Calculated properties

r²SCAN+D4 run on hexagonal H3SI (P6_3mc) finished: mass density = 2.68 g/cm3
the Bethe-Salpeter equation (on r²SCAN's bands) run on hexagonal RbP4O6Br (P6/mmm) finished: Bethe-Salpeter binding energy Eb of the first singlet exciton = 0.637 eV, E(first bright exciton) − E(S1) = 0.000 meV, energy difference ΔE between the first non-dark singlet state and the lowest singlet state = 0.000 meV, total oscillator strength of the lowest bright exciton = 5.93 per nm³, polarization-maximized oscillator strength of the lowest bright excitonic transition = 8.9 per nm³
DD-r²SCANH with spin-orbit coupling run on SrZrN2 (P4/nmm) finished: lowest direct band-to-band transition energy minus band gap in DD-r2SCANH = 0.00 eV
DFT-r2SCAN run on monoclinic NiAsP (Cc) finished: mass density = 5.63 g/cm3, energy above the convex hull of competing phases = 79 meV per atom, cohesive energy = 3.91 eV atom⁻¹
r²SCAN+U run on elpasolite K2NaVF6 finished: mass density = 3.10 g/cm3, energy above the convex hull of competing phases = -38 meV per atom
DFT-HSE06 run on rhombohedral Rb3Co2H9 (R3m) finished: computed smallest direct gap = 3.98 eV
r²SCAN+rVV10 run on Zr2PTe2 (R-3m) finished: width of the spectral range with hyperbolic behavior = 0.21 eV, C* value in CIELAB colour space = 3, CIELAB lightness = 70, a* = -3, b* = 1, lowest of the three principal plasma energies = 1.93 eV
DFT-r2SCAN run on monoclinic LaSbO2Cl2 (Cm) finished: computed Eg = 3.23 eV
r²SCAN+rVV10 run on Li2ThN2 (P-3) finished: mass density = 7.03 g/cm3, energy above the convex hull of competing phases = -114 meV per atom, cohesive energy = 5.08 eV atom⁻¹; vs expt.: density 6.98 g/cm³ (X-ray density)
r²SCAN+rVV10 run on orthorhombic ordered In0.5Al0.5Te (Pmn2_1) finished: static dielectric constant ε0 = 17.3
DFT-r2SCAN run on hexagonal K2Cu3S3 (P-62m) finished: mass density = 3.18 g/cm3, energy above the convex hull of competing phases = 52 meV per atom, cohesive energy = 3.51 eV atom⁻¹, electronic DOS g(EF) = 0.22 per eV per atom
DFT-HSE06 run on rock-salt barium oxide finished: computed smallest direct gap = 3.30 eV, mass density = 6.02 g/cm3; vs expt.: smallest direct gap 3.98 eV (NaCl type, single crystal, 2 K, direct gap at X point), density 5.992 g/cm³
DFT-HSE06 run on monoclinic AgSnF7 (Cm) finished: computed Eg = 2.18 eV
PET-OMAD, quasi-harmonic to first order, on a structure that the potential relaxed and DFT didn't run on trigonal Li2BaHgSb2 (P3m1) finished: orientationally averaged coefficient of linear thermal expansion α at 300 K from a machine-learned interatomic potential = 26.3 10⁻⁶/K, mean Grüneisen constant at 300 K using a machine-learned force field = 1.76, thermal pressure coefficient αK_T at 300 K (MLIP) = 2.65 MPa/K, lattice thermal expansion coefficient (1/a)(da/dT) at 300 K with an ML potential = 28.3 10⁻⁶/K, b-axis CTE at 300 K (ML potential) = 28.3 10⁻⁶/K, αc (300 K, MLIP) = 22.2 10⁻⁶/K
r²SCAN+rVV10 run on Tl2Cu2HfSe4 (C222) finished: heat of formation = -0.72 eV atom⁻¹
DFT-r2SCAN run on trigonal Li3Pd2Pt (P-3m1) finished: ρ(300 K) for 8 nm × 8 nm wire from r2SCAN = 8.1 micro-ohm cm